Computed values

K₃Cu₈Se₆ (C2/m, monoclinic) by DFT-r2SCAN => Cu 3d contribution to N(EF) in states per eV per Cu atom 0.29, Se 4p contribution to N(EF) in states per eV per Se atom 0.50
YPtAg (P-1) by DFT-r2SCAN => Y 4d contribution to N(EF) in states per eV per Y atom 0.64, Pt 5d contribution to N(EF) in states per eV per Pt atom 0.13, Ag 4d contribution to N(EF) in states per eV per Ag atom 0.026
La₆P₂NTe₃ (C2/m, monoclinic) by r2SCAN+rVV10 => La 5d contribution to N(EF) in states per eV per La atom 0.73, La 4f contribution to N(EF) in states per eV per La atom 0.096, P 3p contribution to N(EF) in states per eV per P atom 0.067, N 2p contribution to N(EF) in states per eV per N atom 0.051, Te 5s contribution to N(EF) in states per eV per Te atom 0.003, Te 5p contribution to N(EF) in states per eV per Te atom 0.088
Na₂MnScS₄ (P2/m, monoclinic) by DFT-r2SCAN => Mn 3d contribution to N(EF) in states per eV per Mn atom 0.42, Sc 3d contribution to N(EF) in states per eV per Sc atom 0.039, S 3p contribution to N(EF) in states per eV per S atom 0.22